First-principles data

At the r2SCAN+rVV10 and HSE06 level, Ba₃VS₅ [Pnma, no. 62] shows a highest polar LO phonon frequency of 504 cm^-1.